Simulation summary

compound & space group & case & theory & remark & result \\
\hline
BaRh3Zn2 & P6/mmm & biaxially strained by -3.6% in the (0001) plane & PET-OMat-S (machine-learned potential) & - & energy relative to the unstrained cell 29.70 meV/atom; mean in-plane stress, positive in tension -7.628 GPa \\
YPd5Al2 & I4/mmm & - & PBEsol & - & density of states within about 0.2 eV of the Fermi level 0.264 states/eV per atom \\
HfWS2Se2 & P-3m1 & - & r2SCAN+rVV10 & - & theoretical band gap 0.00 eV \\
La3Te4 & I-43d & -1% uniaxial strain along [110] & r²SCAN & - & density 6.742 g/cm³; mean distance to the nearest neighbour 3.266 Å; shortest distance from Te to its first shell of neighbours 3.262 Å; longest distance from Te to its first shell of neighbours 3.702 Å; mean transverse strain 0.303 % \\
NiGaSe2 & Pmn21 & - & PBEsol & - & density of states within about 0.4 eV of the Fermi level 0.588 states/eV per atom; energy relative to the I-42d order 19.64 meV/atom \\
Ag3InSnBi & R3 & strained +1.5% in shear between [0001] and [1-100] & r²SCAN & doubtful: the cells may differ in a second way, such as a distortion that only some of them made, so their differences needn't come from the stated change & energy relative to the unstrained cell -0.529 meV/atom; shear stress -0.090 GPa \\
PbPtO4 & I41md & - & TM & - & volume 12.6 Å³ per atom \\
C4H4BI3N2 & P-1 & - & r2SCAN+D3(BJ) & - & energy of formation -0.16 eV per atom \\